Formula, Space group, Case, Theory, Result
MgAl3, Cmmm, "Ga substituting for Mg, 1 in 8", GGA-PBEsol, lattice constant a 5.850 angstrom; lattice parameter b 8.151 angstrom; cell length c 2.911 angstrom; avg. dopant–NN distance (12 neighbors) 2.884 angstrom; per-atom volume change ΔV/V_0 -0.870 %
rhombohedral indium gallium zinc oxide, R3m, "point defect Al(Zn), 1 in 4", GGA-PBE, lattice constant a 3.368 angstrom; cell length c 26.04 angstrom; avg. dopant–NN distance (4 neighbors) 1.834 angstrom; per-atom volume change ΔV/V_0 0.030 %